DFT results

[PBE] Ir2La [Fd-3m, cubic], biaxial ε∥ = -3%, (001) plane: electronic density of states near the Fermi level (within about 0.2 eV) = 0.573 states/eV per atom, strain energy = 27.03 meV/atom, average in-plane stress (tensile positive) = -7.718 GPa